DFT results

Formula  Case  Theory  Remark  Result
amorphous SiO2 with 4.1 OH per nm²  reaction O-[C3H9Si]* + RuCp2 → O-Ru(C5H5)* + [C3H9Si]C5H5 (RuCp2 = bis(cyclopentadienyl)ruthenium) at a full inhibitor layer of (dimethylamino)trimethylsilane (bound by SiMe3(NMe2) + H* → SiC3H9* + C2H7N; 2.8 per nm²), less one molecule per cell,, 1.45 nm² cell, gas at 10 Pa  transition-state theory on r²SCAN+rVV10  not checked against measurements; a higher saddle may lie on the way; an unconfirmed saddle; one patch of a glass that a learned potential made; the slab has a lower form; with estimated vibrations  log10 of the net rate per site in s⁻¹ at 150 °C, ignoring competing reactions -39.9; log10 of the net rate per site in s⁻¹ at 250 °C, ignoring competing reactions -32.5; log10 of the net rate per site in s⁻¹ at 350 °C, ignoring competing reactions -27.4
β-Si3N4(0001) with 6.0 OH and 6.0 NH per nm², carrying the product of Mo(CO)6 → Mo(CO)5* + CO  reaction Mo(CO)5* + H2 → Mo(CO)5(H2) (which leaves the surface), 1.50 nm² cell, gas at 10 Pa  transition-state theory on rev-vdW-DF2//r²SCAN+rVV10  not checked against measurements; the saddle may be that of another motion; the slab has a lower form  log10 of the net rate per site in s⁻¹ at 150 °C, ignoring competing reactions -2.7; log10 of the net rate per site in s⁻¹ at 250 °C, ignoring competing reactions -1.3; log10 of the net rate per site in s⁻¹ at 350 °C, ignoring competing reactions -0.4; log10 of the net rate per site in s⁻¹ at 450 °C, ignoring competing reactions 0.4
amorphous Al2O3 surface bearing 7.2 OH groups per nm²  reaction O-H* + MoCl5 → O-MoCl4* + HCl at a full inhibitor layer of (dimethylamino)trimethylsilane (bound by SiMe3(NMe2) + H* → SiC3H9* + C2H7N; 2.7 per nm²), less one molecule per cell,, cell footprint 1.11 nm², gas pressure set to 10 Pa  transition-state theory on r²SCAN+rVV10  not checked against measurements; one patch of a glass that a learned potential made; the slab has a lower form; with estimated vibrations  log10 of the net rate per site in s⁻¹ at 250 °C, ignoring competing reactions 4.1; log10 of the net rate per site in s⁻¹ at 400 °C, ignoring competing reactions 4.1; log10 of the net rate per site in s⁻¹ at 550 °C, ignoring competing reactions 4.0
bare Mo(110)  reaction [C6H17N2Si]* + Hf(NMe2)4 → NMe2* + [C6H17N2Si]Hf(NMe2)3* (Hf(NMe2)4 = tetrakis(dimethylamido)hafnium) at a full inhibitor layer of bis(dimethylamino)dimethylsilane (bound by SiMe2(NMe2)2 → SiC6H17N2* + ½ H2; 2.0 per nm²), 1.54 nm² cell, gas at 10 Pa  transition-state theory on optB88-vdW//r²SCAN+rVV10  not checked against measurements; from a constrained structure, not a true saddle; the final products' energy is unknown; with estimated vibrations  log10 of the net rate per site in s⁻¹ at 150 °C, ignoring competing reactions -33.8; log10 of the net rate per site in s⁻¹ at 250 °C, ignoring competing reactions -28.6; log10 of the net rate per site in s⁻¹ at 350 °C, ignoring competing reactions -24.9
bare W(110)  reaction MoCl5 → MoCl4* + Cl* at a full inhibitor layer of butanethiol (bound by BuSH → C4H9* + S* + ½ H2; 2.7 per nm²), less one molecule per cell,, 1.48 nm² cell, gas at 10 Pa  transition-state theory on r²SCAN+rVV10  not checked against measurements; an unconfirmed saddle; the product can fall back, so it assumes a further step that takes 1 s; with estimated vibrations  log10 of the net rate per site in s⁻¹ at 250 °C, ignoring competing reactions 0.5; log10 of the net rate per site in s⁻¹ at 400 °C, ignoring competing reactions 0.6; log10 of the net rate per site in s⁻¹ at 550 °C, ignoring competing reactions 0.7
amorphous HfO2 surface bearing 6.7 OH groups per nm²  reaction C6H15OSi* + H* → C6H16OSi at a full inhibitor layer of butyl(dimethylamino)dimethylsilane (bound by SiMe2(nBu)(NMe2) + H* → SiC6H15* + C2H7N; 2.5 per nm²), 1.19 nm² surface unit cell  transition-state theory on r²SCAN+rVV10  this method missed its lab check on layers' densities and losses; crowded by its periodic images; one patch of a glass that a learned potential made; other bonds change too; the loss may only thin the layer  log10 of the net rate per site in s⁻¹ at 150 °C, ignoring competing reactions 0.9; log10 of the net rate per site in s⁻¹ at 250 °C, ignoring competing reactions 4.7; log10 of the net rate per site in s⁻¹ at 350 °C, ignoring competing reactions 7.3; log10 of the net rate per site in s⁻¹ at 450 °C, ignoring competing reactions 9.1
amorphous Ta2O5 surface bearing 4.7 OH groups per nm²  reaction Ru(dmbd)(CO)3 → Ru(dmbd)(CO)2* + CO (Ru(dmbd)(CO)3 = tricarbonyl(2,3-dimethylbutadiene)ruthenium), cell footprint 1.27 nm², gas pressure set to 10 Pa  transition-state theory on rev-vdW-DF2//r²SCAN+rVV10  this method missed its lab check on sticking probabilities; one patch of a glass that a learned potential made; other bonds change too; the slab has a lower form  log10 of the net rate per site in s⁻¹ at 150 °C, ignoring competing reactions -11.3; log10 of the net rate per site in s⁻¹ at 250 °C, ignoring competing reactions -9.3; log10 of the net rate per site in s⁻¹ at 350 °C, ignoring competing reactions -7.9; log10 of the net rate per site in s⁻¹ at 450 °C, ignoring competing reactions -6.9
hydroxylated monoclinic ZrO2(-111), with 4.5 bridging OH per nm²  reaction O-H* + RuCpEt(CO)2 → O-RuEt(CO)2* + CpH (RuCpEt(CO)2 = dicarbonyl(cyclopentadienyl)(ethyl)ruthenium), 1.33 nm² cell, gas at 10 Pa  transition-state theory on optB88-vdW//r²SCAN+rVV10  r2SCAN+rVV10 missed its lab check on sticking probabilities  log10 of the net rate per site in s⁻¹ at 150 °C, ignoring competing reactions -7.1; log10 of the net rate per site in s⁻¹ at 250 °C, ignoring competing reactions -5.1; log10 of the net rate per site in s⁻¹ at 350 °C, ignoring competing reactions -3.8; log10 of the net rate per site in s⁻¹ at 450 °C, ignoring competing reactions -2.9
bare TiN(100)  reaction Ru(tmm)(CO)3 → Ru(tmm)(CO)2* + CO* (Ru(tmm)(CO)3 = tricarbonyl(trimethylenemethane)ruthenium) at a full inhibitor layer of acetylacetone (enol) (bound by Hacac → C5H7O2* + ½ H2; 3.4 per nm²), 1.78 nm² cell, gas at 10 Pa  transition-state theory on rev-vdW-DF2//r²SCAN+rVV10  not checked against measurements; from a constrained structure, not a true saddle; its electronic state is in doubt; the final products' energy is unknown; with estimated vibrations  log10 of the net rate per site in s⁻¹ at 150 °C, ignoring competing reactions -40.3; log10 of the net rate per site in s⁻¹ at 250 °C, ignoring competing reactions -33.1; log10 of the net rate per site in s⁻¹ at 350 °C, ignoring competing reactions -28.1
clean Ru(0001) surface  reaction RuCpEt(CO)2 → C9H9O2Ru* + H* (by C-H scission; RuCpEt(CO)2 = dicarbonyl(cyclopentadienyl)(ethyl)ruthenium) at a full inhibitor layer of butanethiol (bound by BuSH → C4H9S* + ½ H2; 5.7 per nm²), less one molecule per cell,, cell footprint 1.57 nm², gas pressure set to 10 Pa  transition-state theory on optB88-vdW//r²SCAN+rVV10  not checked against measurements; an unconfirmed saddle; assumes that the H is carried off; with estimated vibrations  log10 of the net rate per site in s⁻¹ at 150 °C, ignoring competing reactions -11.3; log10 of the net rate per site in s⁻¹ at 250 °C, ignoring competing reactions -9.8; log10 of the net rate per site in s⁻¹ at 350 °C, ignoring competing reactions -8.6
model native oxide of Mo: a-MoO3, 4.1 OH nm⁻²  reaction C2H5O* → C2H4 + OH* at a full inhibitor layer of ethanol (bound by EtOH + OH* → C2H5O* + H2O; 3.4 per nm²), 1.46 nm² surface unit cell  transition-state theory on r²SCAN+rVV10  this method missed its lab check on layers' densities and losses; from a constrained structure, not a true saddle; one patch of a glass that a learned potential made; the loss may only thin the layer; with estimated vibrations  log10 of the net rate per site in s⁻¹ at 150 °C, ignoring competing reactions -4.0; log10 of the net rate per site in s⁻¹ at 250 °C, ignoring competing reactions -0.7; log10 of the net rate per site in s⁻¹ at 350 °C, ignoring competing reactions 1.6; log10 of the net rate per site in s⁻¹ at 450 °C, ignoring competing reactions 3.2
dimerized Ge(100)-(2×1) surface saturated with one H atom per dimer atom  reaction Ge2H6 → GeH3* + GeH3*, cell footprint 1.28 nm², gas pressure set to 10 Pa  transition-state theory on optB88-vdW//r²SCAN+rVV10  r2SCAN+rVV10 missed its lab check on sticking probabilities; with estimated vibrations  log10 of the net rate per site in s⁻¹ at 150 °C, ignoring competing reactions -21.5; log10 of the net rate per site in s⁻¹ at 250 °C, ignoring competing reactions -17.3; log10 of the net rate per site in s⁻¹ at 350 °C, ignoring competing reactions -14.4; log10 of the net rate per site in s⁻¹ at 450 °C, ignoring competing reactions -12.3